When Y4CuZnGa2 (R-3m) is calculated with PET-OMat-S (machine-learned potential), the volume is 22 Å³ per atom. We ran PBEsol on Ba3Y4O9 (R3) ((0001) in-plane biaxial strain of +1.2%) and found that its volume is 17 Å³ per atom. When Mn3Si2Te6 (P-31c) is calculated with PBEsol (remark: not the ground state), the volume is 25 Å³ per atom. We ran HSE06 on NaLi2Rh3Se6 (R-3) and found that its volume is 19 Å³ per atom. When InAl3N3As (Cm) is calculated with MS-PBEl, the density of states within about 0.2 eV of the Fermi level is 0.173 states/eV per atom. We ran r²SCAN on CuCrTe2 (R-3m) and found that its formation energy is -0.2 eV per atom. When BeZrIrAl (P-43m) is calculated with LAK, the reflectance at 589 nm is 43.40 %, the refractive index at 589 nm is 4.056, the extinction coefficient at 589 nm is 1.761, the refractive index at 193 nm is 2.005 and the extinction coefficient at 193 nm is 2.702. We ran r²SCAN on LaLuO3 (P3m1) ((11-20) in-plane biaxial strain of -0.8%) and found that its volume is 15 Å³ per atom.